DFT results

- As4LaPd6 (P-6m2): r2SCAN absorptive part of the interband relative permittivity at 0.5 eV 87, absorptive part of the interband relative permittivity at 0.75 eV 55, absorptive part of the interband relative permittivity at 1 eV 39, absorptive part of the interband relative permittivity at 1.25 eV 24, absorptive part of the interband relative permittivity at 1.5 eV 17, absorptive part of the interband relative permittivity at 2 eV 12
- PdSrZn3 (Cmcm): r2SCAN absorptive part of the interband relative permittivity at 3 eV 4.6, absorptive part of the interband relative permittivity at 5 eV 3.3
- MgScSe2 (R-3m): r2SCAN absorptive part of the interband relative permittivity at 3 eV 1.3, absorptive part of the interband relative permittivity at 5 eV 8.9
- BaGaRuZn2 (P4/mmm): r2SCAN absorptive part of the interband relative permittivity at 0.5 eV 8.2, absorptive part of the interband relative permittivity at 0.75 eV 8.0, absorptive part of the interband relative permittivity at 1 eV 6.5, absorptive part of the interband relative permittivity at 1.25 eV 4.6, absorptive part of the interband relative permittivity at 1.5 eV 4.3, absorptive part of the interband relative permittivity at 2 eV 8.4
- AuGa4Rh (Imma): r2SCAN absorptive part of the interband relative permittivity at 3 eV 14, absorptive part of the interband relative permittivity at 5 eV 4.9
- AuCaNiSi2 (I-4m2): r2SCAN absorptive part of the interband relative permittivity at 3 eV 11, absorptive part of the interband relative permittivity at 5 eV 7.1
- Ca3Ga8Pd3 (Immm): r2SCAN absorptive part of the interband relative permittivity at 3 eV 16, absorptive part of the interband relative permittivity at 5 eV 5.7
- NbRh (P4/mmm): r2SCAN absorptive part of the interband relative permittivity at 0.5 eV 41, absorptive part of the interband relative permittivity at 0.75 eV 28, absorptive part of the interband relative permittivity at 1 eV 21, absorptive part of the interband relative permittivity at 1.25 eV 17, absorptive part of the interband relative permittivity at 1.5 eV 20, absorptive part of the interband relative permittivity at 2 eV 37